Within HSE06, a neutral indium monovacancy (site 3 of 3) in In₃Al₄P₆As in Cm (42-atom cell, from the pure elements) (remark: doubtful: it includes the strain energy of another functional's geometry) is found to have a defect formation enthalpy ΔHf of 4.85 eV.